Calculated properties

Ho2Co2Ga(001) [Immm] by DFT-r2SCAN => surface energy 1.1 J/m^2
NaCuTe [P4/nmm] by r²SCANh => theoretical band gap 1.8 eV
SrNdAlO4 [I4mm] by DFT-HSE06 => volume 12 Å^3/atom
Ti4SiN3 [P63/mmc] by r²SCAN+rVV10 => formation energy -1.7 eV/atom
AgZnGaTe3 [Cm] by DFT-r2SCAN => formation energy -0.4 eV/atom
Y3SbTe2 [C2/m] by DFT-PBEsol => mass density 6.29 g/cm³, decomposition energy ΔEd (compound minus competing phases) 6 meV per atom, density of states at the Fermi level 0.46 per eV per atom
hexagonal antiperovskite Ba3SbN(10-11) by DFT-r2SCAN (remark: may be polar) => surface energy 0.5 J/m^2
Bi16ZrO19(SO3)7(1-10) [P1] by DFT-r2SCAN => surface energy 0.3 J/m^2
tristrontium silicate [P4/ncc] by DFT-HSE06 => formation energy -3.0 eV/atom
AlSnO3 [P-31m] by DFT-r2SCAN => magnetic moment per atom 0.0 μB/atom
La2ZnO4 [Cmce] by DFT-HSE06 => theoretical smallest direct band-gap energy Eg,dir 3.28 eV, theoretical Eg (with SOC) 3.29 eV
Hf2ZrSi2 [P4/mbm] by DFT-r2SCAN => volume 18 Å^3/atom